orthorhombic SrHgGeSe4 (space group Ama2), calculated at 300 K by r2SCAN+rVV10 -> cubic anharmonicity of the forces at classical thermal amplitudes as a percentage of the harmonic term 21, four-phonon scattering as a percentage of all scattering of heat-carrying phonons 24, wave-like tunneling share of κL in percent 28
Zr3Pd4As4 (space group Pm), electrons by HSE06 + spin-orbit coupling -> Seebeck coefficient (1e+18 cm⁻³ doping, 600 K) -4 μV K⁻¹, Seebeck coefficient (1e+19 cm⁻³ doping, 600 K) -4 μV K⁻¹, Seebeck coefficient (1e+20 cm⁻³ doping, 600 K) -7 μV K⁻¹, Seebeck coefficient (1e+21 cm⁻³ doping, 600 K) -23 μV K⁻¹